Crystal, Theory, Remark, Gibbs free energy change on adsorption (harmonic) at 200 °C and 10 Pa [eV], Gibbs free energy change on adsorption (harmonic) at 300 °C and 10 Pa [eV], Gibbs free energy change on adsorption (harmonic) at 400 °C and 10 Pa [eV]
Al(CH3)2F adsorbed on the Mo(110) surface, RPBE//rev-vdW-DF2, "the same calculation in rev-vdW-DF2 missed its lab check on binding energies; a pose with a barely broken bond is lower; some starts fell apart, so it may be short-lived", 0.53, 0.81, 1.09
CH2CHCHCH2 adsorbed on the Rh(211) surface, optB88-vdW//rev-vdW-DF2, the same calculation in rev-vdW-DF2 missed its lab check on binding energies, -1.47, -1.20, -0.93
Mo((CH3)3CN)2(N(CH3)2)2 adsorbed on Mo/Si-terminated tetragonal MoSi2(110), optB88-vdW//rev-vdW-DF2, the same calculation in rev-vdW-DF2 missed its lab check on binding energies, -1.32, -0.91, -0.50
cyclo[CH(CH(CH3)2)CH2CH2CH(CH3)CH2CH2] adsorbed on Ru(0001), optB88-vdW//rev-vdW-DF2, the same calculation in rev-vdW-DF2 missed its lab check on binding energies, -0.02, 0.25, 0.51